| Crystal | Space group | Case | Theory | Remark | Result |
|---|---|---|---|---|---|
| Hf2PtNiSi2 | R3m | - | PET-OMat-S+D3(BJ) (machine-learned potential) | - | elastic stiffness coefficient c44 86.50 GPa; isotropic Poisson ratio (VRH) 0.292; longitudinal acoustic velocity (polycrystalline average) 5.160 km/s; aggregate shear-wave velocity VS 2.799 km/s; elastic-constant Debye temperature TD 361.6 K |
| HfGeTe | P4/nmm, #129 | (100) surface, 5.8 Å thick film | SOGGA | - | workfunction 4.3 eV |
| ZrSe2Br2 | P-1, #2 | - | SCAN+rVV10 | - | hole conductivity effective mass (directional harmonic mean) 1.683 m0 |
| SnGe2SeTe2 | Cm, #8 | (010) surface, 6.3 Å thick film | HSE06 | - | theoretical min. direct gap 0.875 eV |
| LaAl3O6 | C2/c, #15 | (001) surface, 8.2 Å thick film | HISS | doubtful: it includes the strain energy of another functional's geometry | surface energy per unit area 1.8 J m⁻² |
| GaAl5P6 | R3, #146 | neutral vacancy on the aluminum sublattice (V_Al) (site 2 of 3), 48-atom cell, chemical potentials of the pure elements | PBEsol | - | formation energy E_f 5.1 eV |
| ZnIn13P10As4 | C2, #5 | - | r2SCAN | - | cell length a 5.932 Å; cell parameter along the b axis 41.63 Å; cell length c 5.906 Å |
| Ag9Cu3Sn4 | Pm, #6 | neutral vacancy on the silver sublattice (V_Ag) (site 2 of 9), supercell of 32 atoms | r²SCAN+D3(BJ)-ATM | doubtful: the k-mesh, or the interpolation on it, may be too coarse | DOS near EF (about ±0.4 eV) 0.288 states/eV per atom |
| Ru4IrNiAl4 | P4mm | (110) surface, 6.2 Å film | PBEsol | - | theoretical VBM–CBM gap 0.0 eV |
| HfNAt | Pmmn, #59 | 2D slab, layer number N = 1 | SCAN+rVV10 | - | IP 5.3 eV |
| Al2AsSb | Cm, #8 | tellurium on the antimony site (Te_Sb) (site 2 of 3), 1 of 8 replaced | MS-PBEl | doubtful | DOS near EF (about ±0.4 eV) 0.268 states/eV per atom |
| SrCuNiP2 | I-4m2, #119 | silver on the nickel site (Ag_Ni), 1 of 5 replaced | mBEEF | - | DOS near EF (about ±0.4 eV) 0.276 states/eV per atom |